First-principles data

a-In–Ga–Zn–O with cation ratio In:Ga:Zn = 2:1:2, Zn atom (neighbours O at 1.92, 1.96, 2.04 and 2.04 Å; nearest metal Ga at 2.89 Å; 2.39 Å from the defect) at an O vacancy (charge +2; the missing O was bonded to 2 In, 1 Ga and 1 Zn; nearest metals Ga at 2.1 Å, Zn at 2.4 Å, In at 2.4 Å, In at 2.7 Å and Ga at 3.0 Å)
functional: DFT (r2SCAN)
remark: such values missed their lab check; a learned potential made the glass; includes a lasting rearrangement of the glass
⁶⁷Zn NQCC (C_Q): 25.8 MHz
ηQ: 0.62

amorphous In-Zn oxide (In:Zn = 1:1), Zn atom (bonded to 4 O; 2.85 Å from the defect) at an O vacancy holding two H (charge +2; as one H on metal and a hydroxyl; the missing O was bonded to 3 In and 1 Zn; nearest metals Zn at 1.8 Å, In at 2.2 Å, In at 2.3 Å, In at 2.8 Å and In at 3.0 Å)
functional: LAK on r2SCAN geometries
remark: such values missed their lab check; a learned potential made the glass
⁶⁷Zn NQCC (C_Q): 11.4 MHz

amorphous Ga-Zn oxide (Ga:Zn = 1:2), Zn atom (with a share of the trapped electrons; neighbours O at 1.93, 2.02 and 2.17 Å; nearest metal Zn at 2.43 Å; 1.61 Å from the defect) at an O vacancy with one H 2.6 Å away (charge -1; as H on metal; the missing O was bonded to 4 Zn; the metals nearest to the vacant site are Zn at 1.5 Å, Zn at 1.6 Å, Zn at 1.8 Å, Zn at 2.1 Å and Zn at 3.5 Å)
functional: HSE06 on r2SCAN geometries
remark: such values missed their lab check; a learned potential made the glass; metals trap two of the electrons, and in HSE06 such forms are almost never as stable as charge +1
⁶⁷Zn NQCC (C_Q): 28.9 MHz
ηQ: 0.56

amorphous Ga-Zn oxide (Ga:Zn = 1:1), Zn atom (bonded to 4 O; 2.66 Å from the defect) at interstitial H (charge -1; as a hydroxyl; nearest metals Ga at 2.3 Å, Zn at 2.4 Å, Zn at 2.6 Å, Zn at 2.7 Å and Zn at 2.9 Å)
functional: LAK on r2SCAN geometries
remark: such values missed their lab check; a learned potential made the glass; metals trap two of the electrons
⁶⁷Zn NQCC (C_Q): 31.6 MHz

a-In–Ga–Zn–O with cation ratio In:Ga:Zn = 1:3:6, Zn atom (bonded to 4 O; 3.18 Å from the defect) at interstitial H (charge -1; as a hydroxyl; nearest metals Zn at 2.5 Å, Ga at 2.5 Å, Zn at 2.5 Å, Ga at 2.7 Å and Zn at 3.0 Å)
functional: LAK on r2SCAN geometries
remark: such values missed their lab check; a learned potential made the glass; metals trap two of the electrons, and in HSE06 such forms are almost never as stable as charge +1; includes a lasting rearrangement of the glass
⁶⁷Zn NQCC (C_Q): 35.2 MHz

amorphous In-Zn mixed oxide with a molar In-to-Zn ratio of 1:3, Zn atom (bonded to 3 O and 1 H; to 4 O without the defect; 1.90 Å from the defect) at an O vacancy holding one H (charge +1; as H on metal; the missing O was bonded to 4 Zn; nearest metals Zn at 1.9 Å, Zn at 2.0 Å, Zn at 2.0 Å, Zn at 3.0 Å and Zn at 3.5 Å)
functional: LAK on r2SCAN geometries
remark: such values missed their lab check; a learned potential made the glass
⁶⁷Zn NQCC (C_Q): -17.5 MHz

a-In–Ga–Zn–O with cation ratio In:Ga:Zn = 1:1:2, Zn atom (bonded to 4 O; 3.40 Å from the defect) at an O vacancy (charge +2; the missing O was bonded to 2 In and 2 Zn; nearest metals Zn at 2.3 Å, In at 2.3 Å, In at 2.3 Å, Zn at 2.8 Å and Zn at 3.2 Å)
functional: LAK on r2SCAN geometries
remark: such values missed their lab check; a learned potential made the glass
⁶⁷Zn NQCC (C_Q): 28.9 MHz

amorphous Ga-Zn oxide (Ga:Zn = 1:5), Zn atom (bonded to 4 O; 3.97 Å from the defect) (the lower in coupling of 2 such) at an O vacancy (charge 0; the missing O was bonded to 1 Ga and 3 Zn; nearest metals Zn at 1.4 Å, Zn at 1.8 Å, Zn at 1.9 Å, Ga at 3.0 Å and Zn at 3.4 Å)
functional: LAK on r2SCAN geometries
remark: such values missed their lab check; a learned potential made the glass; includes a lasting rearrangement of the glass
⁶⁷Zn NQCC (C_Q): -19.9 MHz

amorphous In-Zn mixed oxide with a molar In-to-Zn ratio of 1:5, Zn atom (bonded to 3 O at 1.86 to 1.88 Å), pristine, quenched model 6
functional: LAK on r2SCAN geometries
remark: such values missed their lab check; a learned potential made the glass
⁶⁷Zn NQCC (C_Q): 56.5 MHz

a-In–Ga–Zn–O with cation ratio In:Ga:Zn = 2:1:1, Zn atom (bonded to 4 O; 3.97 Å from the defect) at an O vacancy (charge +2; the missing O was bonded to 3 In and 1 Ga; nearest metals In at 2.2 Å, In at 2.3 Å, Ga at 2.4 Å, In at 2.5 Å and In at 3.3 Å)
functional: HSE06 on r2SCAN geometries
remark: such values missed their lab check; a learned potential made the glass
⁶⁷Zn NQCC (C_Q): 26.1 MHz

amorphous In-Zn oxide (In:Zn = 1:2), Zn atom (with a share of the trapped electrons; neighbours O at 1.99, 2.03 and 2.13 Å; nearest metal Zn at 2.67 Å; 1.44 Å from the defect) at an O vacancy (charge 0; the missing O was bonded to 4 Zn; nearest metals Zn at 1.4 Å, Zn at 1.6 Å, Zn at 1.7 Å, Zn at 2.3 Å and Zn at 3.1 Å)
functional: DFT (r2SCAN)
remark: such values missed their lab check; a learned potential made the glass; the sign means little, as η is near 1
⁶⁷Zn NQCC (C_Q): 10.5 MHz
ηQ: 0.87

a-In–Ga–Zn–O with cation ratio In:Ga:Zn = 3:1:2, Zn atom (bonded to 5 O; to 6 O without the defect; 3.79 Å from the defect) at an O vacancy holding one H (charge -1; as H on metal; the missing O was bonded to 3 In; nearest metals In at 1.9 Å, In at 2.2 Å, In at 2.2 Å, Zn at 3.5 Å and Zn at 3.5 Å)
functional: HSE06 on r2SCAN geometries
remark: such values missed their lab check; a learned potential made the glass; it may ionize in a larger cell; metals trap two of the electrons, and in HSE06 such forms are almost never as stable as charge +1; includes a lasting rearrangement of the glass
⁶⁷Zn NQCC (C_Q): 21.3 MHz

a-In–Ga–Zn–O with cation ratio In:Ga:Zn = 1:1:4, Zn atom (bonded to 4 O; 3.47 Å from the defect) at an O vacancy holding one H (charge +1; as H on metal; the missing O was bonded to 2 Ga and 2 Zn; nearest metals Ga at 1.8 Å, Ga at 1.9 Å, Zn at 2.5 Å, Zn at 2.7 Å and Zn at 3.3 Å)
functional: DFT (r2SCAN)
remark: such values missed their lab check; a learned potential made the glass; includes a lasting rearrangement of the glass
⁶⁷Zn NQCC (C_Q): -6.7 MHz
ηQ: 0.77

amorphous In-Zn oxide (In:Zn = 2:1), Zn atom (bonded to 4 O; 3.37 Å from the defect) at an O vacancy (charge +2; the missing O was bonded to 4 In; nearest metals In at 2.3 Å, In at 2.4 Å, In at 2.5 Å, In at 2.8 Å and Zn at 3.4 Å)
functional: LAK on r2SCAN geometries
remark: such values missed their lab check; a learned potential made the glass; the sign means little, as η is near 1
⁶⁷Zn NQCC (C_Q): 24.3 MHz

amorphous Ga-Zn oxide (Ga:Zn = 2:1), Zn atom (bonded to 4 O; 2.44 Å from the defect) at interstitial H (charge +1; as a hydroxyl; nearest metals Zn at 2.4 Å, Zn at 2.5 Å, Ga at 2.6 Å, Zn at 2.7 Å and Ga at 3.0 Å)
functional: LAK on r2SCAN geometries
remark: such values missed their lab check; a learned potential made the glass; includes a lasting rearrangement of the glass
⁶⁷Zn NQCC (C_Q): 23.5 MHz

amorphous In-Ga-Zn oxide (In:Ga:Zn = 1:2:1), Zn atom (bonded to 4 O at 1.98 to 2.01 Å), defect-free, quenched sample 6
functional: LAK on r2SCAN geometries
remark: such values missed their lab check; a learned potential made the glass
⁶⁷Zn NQCC (C_Q): 26.5 MHz

amorphous In-Ga-Zn oxide (In:Ga:Zn = 3:1:1), Zn atom (with a share of the trapped electrons; neighbours O at 1.97, 2.00 and 2.04 Å; nearest metal In at 2.56 Å; 4.96 Å from the defect) at interstitial H (charge -1; as a hydroxyl; nearest metals Zn at 2.6 Å, In at 2.9 Å, In at 2.9 Å, Ga at 3.0 Å and In at 3.1 Å)
functional: LAK on r2SCAN geometries
remark: such values missed their lab check; a learned potential made the glass; it may ionize in a larger cell; metals trap two of the electrons, and in HSE06 such forms are almost never as stable as charge +1; the sign means little, as η is near 1
⁶⁷Zn NQCC (C_Q): -10.5 MHz
ηQ: 0.94

a-In–Ga–Zn–O with cation ratio In:Ga:Zn = 5:1:6, Zn atom (bonded to 4 O; 3.17 Å from the defect) at an O vacancy (charge +2; the missing O was bonded to 2 In and 2 Zn; nearest metals In at 2.2 Å, Zn at 2.5 Å, Zn at 2.5 Å, Zn at 2.9 Å and Zn at 3.2 Å)
functional: LAK on r2SCAN geometries
remark: such values missed their lab check; a learned potential made the glass; includes a lasting rearrangement of the glass
⁶⁷Zn NQCC (C_Q): 22.8 MHz

a-In–Ga–Zn–O with cation ratio In:Ga:Zn = 2:1:3, Zn atom (bonded to 4 O; 3.01 Å from the defect) at two interstitial H from a split H2 (charge 0; as one H on metal and a hydroxyl; the metals nearest to either H are Zn at 1.7 Å, Zn at 1.8 Å, Zn at 2.2 Å, In at 2.6 Å and In at 2.8 Å)
functional: HSE06 on r2SCAN geometries
remark: such values missed their lab check; a learned potential made the glass; the sign means little, as η is near 1
⁶⁷Zn NQCC (C_Q): -18.6 MHz